Relaxed structures from a DFT study of interstitial H near the interface of Si3N4 on Si(111)

They can include metastable forms and reference structures, such as a clean host or a free molecule. Learned potentials proposed many of the starting structures, and made any amorphous part.

A periodic cell (H26N83Si172, charge -1), relaxed in r2SCAN:
281
Lattice="11.5491 0 0 0 13.3358 0 -0.9832 0.6514 26.3475" pbc="T T T"
Si 10.849 6.897 0.366
Si 1.597 3.449 0.489
Si 7.436 6.504 0.458
Si 3.556 6.916 0.567
Si 11.235 0.321 0.742
Si 5.268 3.623 0.711
Si 1.819 10.212 0.687
Si 5.712 10.201 0.731
Si 3.503 0.223 0.786
Si 9.339 3.368 0.999
Si 9.366 10.248 0.968
Si 1.485 5.786 1.097
Si 7.488 0.189 1.159
Si 7.511 8.853 1.395
Si 11.384 9.072 1.399
Si 5.42 5.79 1.503
Si 3.705 9.096 1.457
Si 1.595 12.423 1.497
Si 5.468 12.409 1.55
Si 3.47 2.424 1.569
Si 7.248 2.48 1.6
Si 9.289 5.627 1.607
Si 11.333 2.424 1.714
Si 9.435 12.437 1.814
Si 1.646 5.731 3.606
Si 7.457 9.004 3.795
Si 3.645 9.069 3.817
Si 11.356 9.085 3.796
Si 3.554 2.425 3.913
Si 7.386 2.447 3.941
Si 9.35 5.728 3.931
Si 5.506 5.77 3.87
Si 1.638 12.422 3.872
Si 5.489 12.431 3.891
Si 11.307 2.409 4.024
Si 9.429 12.421 4.095
Si 3.542 4.664 4.61
Si 11.323 4.659 4.647
Si 1.705 7.92 4.55
Si 9.412 7.974 4.62
Si 3.577 11.289 4.613
Si 7.427 11.27 4.607
Si 1.673 1.284 4.747
Si 5.482 1.315 4.706
Si 7.41 4.655 4.714
Si 5.533 7.972 4.676
Si 11.338 11.264 4.735
Si 9.331 1.335 4.752
Si 1.704 7.923 6.939
Si -0.253 4.626 7.013
Si 3.584 4.624 7.005
Si 5.521 7.968 7.029
Si 9.385 7.957 6.983
Si 3.596 11.29 6.957
Si 7.417 11.294 6.98
Si 1.682 1.292 7.093
Si 5.513 1.306 7.057
Si 9.339 1.306 7.101
Si 7.436 4.634 7.056
Si -0.229 11.307 7.061
Si 1.695 10.159 7.725
Si 9.356 10.191 7.719
Si -0.23 6.842 7.762
Si 3.61 6.823 7.811
Si 7.441 6.857 7.797
Si 5.502 10.198 7.801
Si 3.612 13.485 7.801
Si -0.26 0.209 7.864
Si 1.656 3.532 7.85
Si 5.523 3.53 7.859
Si 9.357 3.521 7.865
Si 7.407 13.506 7.869
Si 1.697 10.187 10.046
Si 9.355 10.187 10.04
Si -0.226 6.825 10.109
Si 7.422 6.838 10.145
Si 3.635 13.471 10.134
Si 1.648 3.529 10.227
Si 5.567 3.519 10.247
Si 9.348 3.49 10.243
Si 3.634 6.791 10.178
Si 5.501 10.196 10.165
Si -0.252 13.568 10.229
Si 7.403 13.494 10.263
Si -0.247 9.085 10.719
Si 3.611 2.366 10.835
Si 3.564 9.031 10.843
Si 7.45 9.072 10.845
Si 9.361 5.748 10.879
Si 1.696 12.402 10.882
Si 9.375 12.375 10.889
Si 1.688 5.763 11.017
Si -0.278 2.457 11.129
Si 5.555 5.729 11.116
Si 5.477 12.368 11.118
Si 7.447 2.358 11.167
Si -0.27 9.083 13.006
Si 3.605 2.351 13.129
Si 9.362 5.809 13.198
Si 3.483 9.046 13.155
Si 7.404 9.083 13.162
Si 9.387 12.345 13.21
Si 1.677 12.452 13.217
Si 1.779 5.807 13.406
Si 7.472 2.309 13.646
Si -0.295 2.576 13.563
Si 5.601 5.733 13.562
Si 5.407 12.319 13.559
Si 9.371 8.051 13.881
Si -0.193 11.253 13.892
Si 1.664 1.365 14.032
Si 5.441 8.089 14.006
Si 7.456 11.247 14.029
Si 3.646 4.478 14.089
Si 1.535 8.063 14.081
Si -0.249 5.038 14.214
Si 3.393 11.123 14.18
Si 9.54 1.065 14.3
Si 5.316 1.213 14.338
Si 7.644 4.658 14.347
H 7.642 11.04 15.499
N 9.687 8.226 15.599
N 5.394 8.696 15.629
N 0.156 11.222 15.632
N 1.949 1.448 15.743
N 3.53 3.87 15.69
H 7.093 2.135 15.788
N -0.539 5.871 15.833
N 1.043 8.43 15.805
N 3.006 10.453 15.822
N 9.855 13.581 15.86
N 8.104 4.803 16.043
H 9.369 9.114 15.979
N 4.776 1.226 16.07
H 6.147 8.353 16.222
Si 3.338 2.235 16.316
Si -0.418 7.616 16.322
Si 1.335 10.105 16.331
H 1.534 0.767 16.384
Si 4.308 9.568 16.633
H -0.29 3.165 16.672
Si 9.73 5.001 16.653
Si -0.577 12.394 16.666
N 7.158 2.238 16.801
N 10.284 3.376 16.853
Si 8.769 13.35 17.196
Si 7.11 3.93 17.259
Si 4.031 4.388 17.275
N 7.048 13.001 17.261
Si 5.946 1.142 17.374
N 5.637 4.611 17.497
H 3.237 7.622 17.512
H 8.206 7.85 17.545
H 3.522 12.421 17.577
H 2.001 5.422 17.667
N 5.226 10.566 17.677
N 9.676 11.896 17.664
N 0.656 13.053 17.739
N 3.667 8.499 17.795
N 3.257 2.868 17.894
N 2.943 5.527 18.028
N 1.001 10.398 18.029
Si 6.621 11.495 18.038
N 10.851 8.151 18.052
H 0.317 0.554 18.21
N 9.592 5.795 18.177
Si 9.65 2.7 18.286
N 9.386 1.028 18.432
Si 9.291 7.42 18.417
N 7.859 10.35 18.532
N 3.227 12.153 18.511
N 8.174 3.596 18.637
Si 1.562 11.933 18.719
N 5.136 1.424 19.014
H 10.05 5.343 18.962
Si 0.097 9.332 19.049
Si 9.254 11.203 19.142
H 0.158 3.497 19.162
Si 4.462 11.15 19.18
Si 4.451 8.369 19.303
N -0.589 2.869 19.43
N 6.143 8.103 19.37
H 7.337 1.052 19.54
Si 3.763 2.544 19.455
N 5.895 12.062 19.48
Si 3.086 5.567 19.74
Si 7.356 9.245 19.685
Si 8.697 0.652 19.946
H 1.647 1.696 19.923
N 8.491 7.767 20.006
N 10.356 10.15 20.012
N 3.724 7.109 20.145
Si 7.79 4.162 20.172
Si 5.59 13.577 20.172
N 4.069 4.148 20.267
N 6.609 5.404 20.284
N 4.14 9.805 20.264
N 8.603 12.315 20.316
N 1.196 8.991 20.358
N 2.446 1.962 20.495
N 1.533 6.097 20.513
Si 6.839 7.002 20.477
N 1.514 11.96 20.45
Si 2.215 7.674 20.828
H 9.093 7.871 20.832
N 9.289 4.499 20.918
Si 10.384 3.138 21.008
N 9.176 1.797 21.156
N 6.773 3.224 21.23
Si 5.508 4.404 21.226
N 7.207 9.928 21.218
N 4.378 12.949 21.267
Si 1.37 10.48 21.381
N 6.575 0.646 21.568
Si 2.777 12.503 21.63
Si 7.753 11.537 21.725
N 0.346 3.897 21.772
Si 10.223 10.095 21.798
Si 0.661 5.561 21.875
Si 7.616 1.95 21.976
Si 3.78 9.634 22.039
N 6.542 7.347 22.146
Si 2.077 1.952 22.212
N 2.754 10.923 22.34
N 2.749 8.239 22.371
Si 9.428 5.029 22.505
N 10.704 6.208 22.451
N 0.16 10.437 22.526
Si 6.614 8.968 22.555
N 9.13 11.16 22.613
Si 5.497 13.133 22.576
N 9.617 8.69 22.756
N 2.43 13.667 22.777
N 5.179 4.989 22.863
N 6.539 11.887 23.011
H 2.592 5.451 23.096
N 5.089 9.545 23.07
N 0.609 1.922 23.197
N 3.343 2.688 23.24
N 8.035 5.448 23.294
N 1.678 5.87 23.264
N 9.961 3.608 23.392
Si 6.463 6.101 23.394
Si 0.113 3.532 23.49
Si 10.498 7.444 23.626
N 7.825 1.887 23.669
Si 1.98 7.528 23.768
Si 8.922 9.908 23.81
Si 3.305 1.074 24.035
Si 4.395 3.852 24
N 4.97 13.907 24.014
N 0.436 8.197 24.1
N 7.297 9.533 24.08
Si 5.955 10.649 24.079
Si 0.212 9.932 24.189
Si 6.367 1.526 24.565
Si 9.137 2.661 24.585
Si 0.596 1.721 24.91
N 5.616 2.99 24.859
N 10.198 10.148 24.906
Si 8.382 5.664 24.973
N 9.751 6.744 25.044
H 3.909 7.933 24.987
H 2.064 11.147 24.994
N 6.758 6.437 25.149
N 0.634 3.499 25.164
H 6.298 3.665 25.205
N 2.952 7.648 25.172
H 4.962 12.252 25.231
H 3.328 5.541 25.315
N 1.154 10.813 25.287
N 2.175 1.007 25.391
N 10.362 1.467 25.354
N 3.866 4.685 25.386
H 10.156 11.045 25.373
N 5.071 11.248 25.386
N 8.537 4.006 25.594
H 7.669 13.321 25.619
N 7.069 0.761 25.871
H 8.199 11.276 25.871
H 8.638 8.416 26.304

A periodic cell (H26N83Si172, charge +1), relaxed in HSE06:
281
Lattice="11.5491 0 0 0 13.3358 0 -0.9832 0.6514 26.3475" pbc="T T T"
Si 7.402 6.154 0.412
Si 11.138 6.697 0.432
Si 1.626 3.416 0.475
Si 3.593 6.949 0.535
Si 1.784 10.197 0.638
Si 11.262 0.349 0.728
Si 5.281 3.584 0.681
H 7.508 7.905 0.748
Si 5.628 10.301 0.71
Si 3.485 0.221 0.773
Si 9.403 10.347 0.943
Si 9.375 3.365 0.989
Si 7.502 0.211 1.141
Si 1.635 5.71 1.179
Si 11.327 9.006 1.257
Si 5.371 5.75 1.536
Si 3.681 9.115 1.454
Si 1.584 12.407 1.497
Si 3.477 2.41 1.577
Si 7.275 2.497 1.603
Si 9.367 5.641 1.594
Si 7.479 9.259 1.639
Si 5.456 12.477 1.56
Si 11.366 2.436 1.724
Si 9.47 12.514 1.823
Si 1.674 5.716 3.665
Si 11.336 9.04 3.717
Si 3.638 9.081 3.817
Si 3.563 2.416 3.921
Si 7.395 2.437 3.943
Si 9.351 5.731 3.936
Si 5.524 5.768 3.9
Si 1.638 12.42 3.868
Si 5.485 12.439 3.901
Si 11.318 2.407 4.032
Si 7.461 9.038 3.962
Si 9.445 12.425 4.101
Si 1.698 7.926 4.542
Si 3.567 4.646 4.64
Si 9.433 7.963 4.65
Si 3.575 11.296 4.622
Si 5.489 1.316 4.72
Si 7.423 4.638 4.722
Si 11.324 4.654 4.659
Si 5.505 7.972 4.704
Si 11.345 11.231 4.697
Si 7.429 11.323 4.66
Si 1.679 1.28 4.755
Si 9.341 1.337 4.763
Si 1.699 7.927 6.938
Si -0.25 4.628 7.027
Si 3.592 4.62 7.029
Si 9.394 7.952 7.01
Si -0.226 11.287 7.036
Si 3.596 11.292 6.966
Si 7.418 11.313 7.022
Si 1.685 1.288 7.098
Si 5.517 1.309 7.07
Si 9.345 1.306 7.11
Si 7.447 4.633 7.066
Si 5.513 7.968 7.053
Si 1.696 10.158 7.728
Si 9.36 10.191 7.724
Si -0.257 0.194 7.85
Si -0.222 6.84 7.777
Si 3.602 6.823 7.819
Si 7.441 6.856 7.801
Si 5.5 10.203 7.814
Si 3.615 13.486 7.807
Si 1.658 3.526 7.857
Si 5.533 3.53 7.87
Si 9.366 3.519 7.876
Si 7.411 13.521 7.893
Si 1.694 10.186 10.05
Si 9.356 10.187 10.046
Si -0.223 6.824 10.122
Si 7.42 6.837 10.148
Si 3.635 13.471 10.139
Si 1.649 3.527 10.235
Si 3.628 6.791 10.185
Si 5.498 10.196 10.175
Si -0.251 13.56 10.22
Si 5.572 3.52 10.256
Si 9.351 3.487 10.252
Si 7.403 13.497 10.279
Si -0.248 9.083 10.722
Si 3.614 2.366 10.838
Si 3.56 9.03 10.845
Si 7.449 9.072 10.844
Si 9.36 5.747 10.877
Si 1.696 12.401 10.881
Si 9.377 12.375 10.889
Si 1.688 5.758 11.025
Si -0.275 2.448 11.128
Si 5.553 5.731 11.115
Si 5.474 12.37 11.121
Si 7.449 2.359 11.174
Si -0.276 9.081 13.009
Si 3.61 2.356 13.134
Si 9.356 5.806 13.195
Si 3.475 9.045 13.157
Si 7.4 9.085 13.161
Si 9.386 12.346 13.209
Si 1.673 12.453 13.217
Si 1.778 5.803 13.411
Si 7.474 2.305 13.644
Si -0.294 2.573 13.564
Si 5.6 5.737 13.558
Si 5.399 12.32 13.555
Si 9.365 8.046 13.879
Si -0.196 11.253 13.891
Si 1.671 1.366 14.03
Si 5.436 8.093 14.003
Si 7.451 11.252 14.016
Si 3.649 4.481 14.093
Si 1.527 8.06 14.079
Si -0.254 5.033 14.205
Si 3.388 11.12 14.177
Si 9.539 1.063 14.3
Si 5.322 1.215 14.338
Si 7.638 4.65 14.337
H 7.634 11.055 15.485
N 9.677 8.217 15.596
N 5.389 8.7 15.623
N 0.152 11.219 15.627
N 1.965 1.442 15.736
N 3.546 3.869 15.691
H 7.115 2.111 15.795
N -0.548 5.866 15.816
N 1.034 8.426 15.796
N 3.002 10.449 15.816
N 9.844 13.57 15.855
N 8.096 4.788 16.029
H 9.374 9.111 15.968
N 4.791 1.228 16.067
H 6.146 8.364 16.211
Si 3.352 2.232 16.306
Si -0.425 7.609 16.31
Si 1.329 10.101 16.32
H 1.54 0.774 16.381
Si 9.717 4.999 16.635
Si 4.303 9.567 16.628
H -0.287 3.18 16.659
Si -0.584 12.388 16.662
N 7.179 2.217 16.805
N 10.289 3.382 16.845
Si 8.762 13.349 17.194
Si 7.12 3.913 17.253
Si 4.044 4.374 17.28
N 7.042 12.995 17.277
Si 5.952 1.137 17.375
N 5.648 4.58 17.513
H 3.24 7.617 17.51
H 8.185 7.878 17.534
H 3.521 12.41 17.583
H 2.02 5.428 17.66
N 5.222 10.557 17.687
N 9.667 11.894 17.66
N 0.65 13.044 17.734
N 3.666 8.495 17.791
N 3.267 2.859 17.888
N 2.958 5.517 18.032
N 10.845 8.147 18.043
N 0.995 10.392 18.021
Si 6.615 11.49 18.046
H 0.31 0.54 18.208
N 9.57 5.804 18.152
Si 9.657 2.694 18.269
N 9.394 1.022 18.428
Si 9.278 7.431 18.388
N 7.853 10.347 18.533
N 3.223 12.143 18.515
N 8.191 3.593 18.629
Si 1.557 11.925 18.71
H 10.076 5.373 18.915
N 5.142 1.415 19.016
Si 0.091 9.329 19.034
H 0.162 3.497 19.134
Si 9.246 11.202 19.133
Si 4.455 11.141 19.181
Si 4.445 8.369 19.297
Si 3.774 2.536 19.445
N -0.576 2.864 19.41
N 6.135 8.098 19.373
H 7.343 1.073 19.549
N 5.892 12.045 19.495
Si 3.094 5.563 19.738
Si 7.351 9.238 19.678
Si 8.702 0.65 19.936
H 1.645 1.74 19.925
N 8.48 7.766 19.991
N 10.348 10.145 20.002
N 3.718 7.112 20.148
Si 7.809 4.155 20.159
Si 5.591 13.566 20.17
N 4.075 4.141 20.262
N 6.628 5.395 20.293
N 4.13 9.797 20.268
N 8.598 12.312 20.311
N 1.186 8.987 20.35
N 1.514 11.952 20.446
N 2.456 1.959 20.496
N 1.54 6.093 20.524
Si 6.841 6.997 20.463
Si 2.21 7.676 20.818
H 9.087 7.87 20.808
N 9.306 4.495 20.914
Si 10.394 3.132 20.977
N 9.194 1.795 21.151
N 6.792 3.212 21.212
Si 5.521 4.38 21.197
N 7.203 9.913 21.218
N 4.378 12.951 21.271
Si 1.365 10.471 21.367
N 6.587 0.63 21.569
Si 2.775 12.496 21.617
Si 7.737 11.533 21.703
N 0.337 3.902 21.773
Si 10.213 10.095 21.774
Si 0.675 5.561 21.884
Si 7.63 1.94 21.96
Si 3.769 9.632 22.029
N 6.538 7.33 22.143
Si 2.097 1.939 22.205
N 2.744 10.919 22.337
N 2.722 8.247 22.37
Si 9.463 5.014 22.495
N -0.827 6.2 22.502
Si 6.602 8.954 22.545
N 0.147 10.425 22.514
N 9.117 11.153 22.596
Si 5.499 13.123 22.57
N 9.61 8.687 22.747
N 5.209 4.943 22.849
N 2.438 13.658 22.777
N 6.53 11.868 23.004
H 2.605 5.475 23.103
N 5.077 9.526 23.07
N 0.627 1.922 23.189
N 3.353 2.674 23.25
N 8.088 5.487 23.29
N 1.683 5.871 23.276
Si 6.48 6.051 23.337
N 9.972 3.61 23.407
Si 0.12 3.524 23.477
Si 10.485 7.466 23.628
N 7.829 1.897 23.662
Si 1.964 7.534 23.757
Si 8.901 9.906 23.777
Si 3.316 1.063 24.029
Si 4.414 3.829 23.991
N 4.982 13.894 24.017
N 0.418 8.198 24.133
N 7.286 9.511 24.084
Si 5.946 10.634 24.066
Si 0.179 9.935 24.168
Si 6.376 1.518 24.554
Si 9.15 2.652 24.574
Si 0.613 1.719 24.894
N 5.615 2.971 24.887
H 3.884 8.004 24.938
N 10.16 10.156 24.907
H 1.99 11.225 24.931
Si 8.399 5.652 24.964
N 6.738 6.33 25.125
N 9.681 6.861 25.111
N 0.653 3.496 25.156
H 6.3 3.646 25.218
N 2.957 7.652 25.154
H 4.997 12.257 25.199
N 10.378 1.472 25.348
H 3.369 5.55 25.299
N 1.121 10.827 25.256
H 10.128 11.102 25.269
N 2.179 0.998 25.386
N 3.899 4.691 25.374
N 5.079 11.254 25.383
N 8.568 4.013 25.592
H 7.679 13.317 25.617
N 7.085 0.761 25.863
H 8.124 11.297 25.854

A periodic cell (H26N83Si172, charge +1), relaxed in HSE06:
281
Lattice="11.5491 0 0 0 13.3358 0 -0.9832 0.6514 26.3475" pbc="T T T"
Si 1.622 3.379 0.498
Si 7.435 6.499 0.454
Si 11.157 6.655 0.496
Si 3.622 6.919 0.57
Si 11.233 0.316 0.731
Si 5.29 3.594 0.702
Si 1.786 10.187 0.682
Si 5.702 10.208 0.719
Si 3.503 0.186 0.774
Si 9.356 3.384 0.996
Si 9.333 10.225 0.996
Si 7.498 0.184 1.149
Si 1.663 5.675 1.198
Si 7.476 8.839 1.408
Si 11.343 8.989 1.429
Si 5.449 5.755 1.531
Si 3.695 9.096 1.453
Si 1.581 12.404 1.502
Si 3.497 2.381 1.575
Si 7.271 2.478 1.609
Si 9.321 5.659 1.602
Si 5.476 12.404 1.555
Si 11.334 2.412 1.723
Si 9.444 12.432 1.813
Si 1.677 5.685 3.68
Si 7.447 8.981 3.808
Si 11.334 9.009 3.831
Si 3.642 9.058 3.818
Si 3.564 2.389 3.92
Si 7.392 2.42 3.947
Si 5.518 5.749 3.894
Si 9.358 5.707 3.941
Si 1.641 12.399 3.873
Si 5.491 12.411 3.895
Si 11.311 2.38 4.032
Si 9.427 12.396 4.093
Si 3.575 4.618 4.642
Si 1.719 7.891 4.565
Si 9.382 7.937 4.649
Si 7.424 11.249 4.609
Si 3.578 11.273 4.62
Si 5.491 1.288 4.716
Si 7.419 4.624 4.722
Si 11.323 4.626 4.663
Si 5.523 7.953 4.687
Si 11.338 11.233 4.712
Si 1.677 1.26 4.753
Si 9.334 1.31 4.758
Si -0.251 4.606 7.028
Si 3.593 4.599 7.029
Si 1.703 7.905 6.955
Si 9.38 7.937 7.008
Si 5.517 7.955 7.039
Si -0.229 11.273 7.048
Si 3.596 11.276 6.964
Si 7.415 11.277 6.982
Si 1.683 1.272 7.098
Si 5.516 1.288 7.065
Si 9.34 1.284 7.105
Si 7.446 4.616 7.064
Si 1.696 10.143 7.728
Si 9.353 10.175 7.721
Si -0.231 6.822 7.77
Si 3.611 6.804 7.816
Si 7.435 6.839 7.803
Si 5.501 10.185 7.807
Si 3.614 13.471 7.805
Si 1.659 3.51 7.858
Si 5.534 3.51 7.868
Si 9.362 3.498 7.873
Si -0.259 13.518 7.853
Si 7.408 13.488 7.872
Si 1.693 10.177 10.05
Si 9.351 10.177 10.042
Si -0.229 6.813 10.116
Si 7.417 6.827 10.149
Si 3.633 13.463 10.138
Si 1.649 3.516 10.233
Si 9.348 3.475 10.248
Si 3.631 6.78 10.182
Si 5.497 10.187 10.169
Si -0.253 13.552 10.221
Si 5.571 3.508 10.253
Si 7.401 13.481 10.264
Si -0.251 9.073 10.715
Si 3.613 2.358 10.839
Si 3.561 9.021 10.84
Si 7.445 9.063 10.843
Si 9.356 5.736 10.873
Si 1.695 12.393 10.88
Si 9.374 12.365 10.883
Si 1.686 5.751 11.018
Si -0.276 2.441 11.126
Si 5.552 5.72 11.116
Si 5.473 12.361 11.117
Si 7.447 2.345 11.166
Si -0.28 9.079 13.002
Si 3.609 2.358 13.136
Si 9.354 5.803 13.191
Si 3.476 9.044 13.151
Si 7.397 9.083 13.16
Si 9.381 12.345 13.203
Si 1.672 12.455 13.214
Si 1.777 5.803 13.405
Si 7.47 2.304 13.639
Si -0.294 2.572 13.559
Si 5.599 5.735 13.557
Si 5.399 12.322 13.551
Si 9.362 8.044 13.873
Si -0.2 11.254 13.881
Si 1.671 1.369 14.032
Si 5.434 8.092 14.002
Si 7.448 11.252 14.015
Si 3.647 4.484 14.095
Si 1.526 8.061 14.07
Si -0.255 5.033 14.201
Si 3.387 11.121 14.168
Si 9.534 1.067 14.288
Si 5.32 1.217 14.34
Si 7.636 4.649 14.337
H 7.63 11.056 15.486
N 9.674 8.217 15.592
N 5.384 8.7 15.624
N 0.146 11.222 15.62
N 1.965 1.454 15.739
N 3.543 3.881 15.698
H 7.116 2.127 15.8
N -0.548 5.87 15.813
N 1.033 8.431 15.79
N 3 10.454 15.81
N 9.84 13.584 15.848
N 8.095 4.792 16.031
H 9.375 9.115 15.957
N 4.789 1.238 16.071
H 6.139 8.361 16.214
Si 3.351 2.244 16.311
Si -0.426 7.612 16.299
Si 1.327 10.107 16.307
H 1.538 0.787 16.383
Si 9.717 5.007 16.632
Si 4.299 9.572 16.623
Si -0.589 12.399 16.645
H -0.288 3.187 16.663
N 7.179 2.23 16.81
N 10.29 3.394 16.856
Si 8.761 13.37 17.189
Si 7.119 3.926 17.26
Si 4.043 4.386 17.286
N 7.041 13.01 17.278
Si 5.95 1.151 17.376
N 5.647 4.592 17.521
H 3.233 7.627 17.509
H 8.179 7.891 17.527
N 9.664 11.91 17.65
H 3.526 12.424 17.57
H 2.019 5.437 17.672
N 5.219 10.566 17.683
N 0.645 13.054 17.718
N 3.658 8.507 17.79
N 3.268 2.871 17.896
N 2.955 5.526 18.046
N 10.843 8.155 18.035
N 1 10.402 18.012
Si 6.612 11.502 18.037
N 9.566 5.815 18.149
H 0.302 0.548 18.195
Si 9.658 2.713 18.282
N 9.399 1.038 18.429
Si 9.274 7.441 18.378
N 7.85 10.357 18.524
N 3.224 12.16 18.501
N 8.188 3.605 18.641
Si 1.557 11.941 18.688
H 10.073 5.386 18.913
N 5.141 1.428 19.021
Si 0.093 9.337 19.014
Si 9.241 11.217 19.115
H 0.156 3.518 19.155
Si 4.45 11.154 19.172
Si 4.433 8.38 19.296
N -0.585 2.888 19.431
N 6.124 8.11 19.372
H 7.34 1.087 19.542
Si 3.773 2.552 19.454
N 5.891 12.052 19.493
Si 7.345 9.246 19.665
Si 3.091 5.572 19.752
Si 8.7 0.67 19.933
H 1.639 1.77 19.926
N 8.473 7.778 19.982
N 10.349 10.16 19.981
Si 7.801 4.164 20.172
N 3.706 7.129 20.155
Si 5.591 13.576 20.168
N 4.074 4.157 20.28
N 6.622 5.404 20.299
N 1.175 9.001 20.347
N 4.115 9.813 20.264
N 8.598 12.326 20.297
N 1.514 11.976 20.426
N 2.452 1.973 20.501
N 1.533 6.101 20.542
Si 6.832 7.006 20.461
Si 2.198 7.686 20.826
H 9.081 7.876 20.798
N 9.292 4.513 20.939
Si 10.384 3.15 21
N 9.186 1.807 21.156
N 6.782 3.223 21.231
Si 5.519 4.403 21.225
N 7.195 9.932 21.206
Si 1.366 10.498 21.332
N 4.38 12.962 21.269
N 6.599 0.627 21.565
Si 2.771 12.522 21.608
Si 10.218 10.105 21.734
Si 7.718 11.563 21.676
N 0.34 3.906 21.794
Si 0.674 5.564 21.906
Si 7.626 1.951 21.97
Si 3.747 9.652 22.021
N 6.521 7.348 22.134
Si 2.085 1.96 22.212
N 2.723 10.94 22.328
N 2.704 8.269 22.377
Si 9.439 5.029 22.525
N -0.83 6.2 22.525
Si 6.557 8.97 22.513
N 0.14 10.467 22.487
N 9.117 11.163 22.565
Si 5.497 13.138 22.571
N 9.627 8.69 22.718
N 2.436 13.675 22.773
N 5.208 4.976 22.875
N 6.531 11.878 22.999
N 5.054 9.553 23.059
N 0.612 1.916 23.196
H 2.593 5.473 23.153
N 3.343 2.692 23.259
N 8.078 5.532 23.323
N 1.676 5.888 23.298
N 9.958 3.613 23.41
Si 6.469 6.109 23.386
Si 0.104 3.516 23.494
Si 10.486 7.467 23.638
N 7.822 1.903 23.67
Si 8.836 9.889 23.662
Si 1.976 7.541 23.775
Si 3.311 1.077 24.03
Si 4.411 3.848 24.007
N 4.977 13.907 24.012
N 0.418 8.231 24.133
N 7.265 9.509 24.059
Si 0.271 9.955 24.103
Si 5.932 10.651 24.058
Si 6.37 1.525 24.564
Si 9.133 2.672 24.59
N 10.143 10.224 24.822
Si 0.603 1.711 24.904
N 5.612 2.978 24.889
Si 8.362 5.714 25.007
H 3.887 8.008 24.964
H 1.936 11.326 24.979
N 9.688 6.912 25.136
H 10.096 11.189 25.14
N 0.642 3.486 25.166
H 6.292 3.653 25.232
N 6.744 6.458 25.152
N 2.957 7.66 25.172
H 4.982 12.253 25.228
H 3.397 5.573 25.322
N 1.086 10.858 25.267
N 2.173 0.984 25.386
N 10.361 1.468 25.353
N 3.894 4.694 25.393
N 5.082 11.249 25.384
N 8.555 4.048 25.596
H 7.681 13.323 25.611
H 10.063 9.647 25.668
N 7.081 0.758 25.866
H 8.212 11.203 25.885
